First-principles data

Re (P63/mmc), Au on Re's site at the I2 stacking fault on (0001); DFT (r2SCAN) (remark: not checked against measurements); segregation energy at the site closest to the fault plane (negative = bound) 0.240 eV; minimum segregation energy among sites near the fault, negative if attractive 0.030 eV
one S-for-Al substitution 2.9 Å deep in NiAl(100) with Al termination; rev-vdW-DF2 (remark: this method missed its lab check on pure metals; run without spin, though it may be magnetic); energy of segregation from the corresponding site 5.7 Å deep to this site (negative if favorable) -0.60 eV
cubic BP (F-43m), As solute atom at an B lattice site, coherent TB on (111),, rotational twin, charge state 0; HSE06 on r²SCAN geometries (VASP) (remark: not checked against measurements); segregation energy at the site closest to the fault plane (negative = bound) 0.198 eV; minimum segregation energy among sites near the fault, negative if attractive -0.051 eV
Ge substituting for one Si atom at a depth of 2.6 Å in Si/Ti-terminated Ti5Si3(0001); RPBE on rescaled rev-vdW-DF2 geometries (remark: the same calculation in rev-vdW-DF2 missed its lab check on pure metals; reference state: run without spin, though it may be magnetic); energy of segregation from the corresponding site 5.1 Å deep to this site (negative if favorable) 0.01 eV